First-principles data

r2SCAN+rVV10//rev-vdW-DF2 gives the reaction Al(N(CH3)2)(acac)* → Al(N(CH3)2)* + acac* on Al/Cu-terminated θ-CuAl2(101) (acac: acetylacetonate) (remark: this method puts whole depositions too far uphill) a reaction energy with each species adsorbed separately of 0.66 eV.
optB88-vdW//rev-vdW-DF2 gives the step Ir(1,3-CHD)* ⟶ Ir* + 1,3-CHD* on the (100) surface of Ir (chd: 1,3-cyclohexadiene) (remark: this method puts whole depositions too far uphill) a reaction energy with each species adsorbed separately of -0.08 eV.